Computed values

Within r2SCAN+rVV10, Ba2AuO2Br (R-3m) is found to have a density of 6.08 g/cm^3, an energy relative to the most stable decomposition products of 10 meV/atom and an atomisation energy per atom of 4.79 eV atom⁻¹.
Na<sub>Cd</sub> in cubic ordered Cd<sub>0.25</sub>Zn<sub>0.75</sub>Se (P-43m) was studied in the study of a defect (r2SCAN, against HSE06's band edges, with one trapped carrier's self-interaction removed), where its defect formation energy at mid-gap under the most favorable growth conditions equals 0.58 eV.
zinc blende gallium bismuthide was studied in r²SCAN, where its atomic volume equals 32.1 Å3/atom.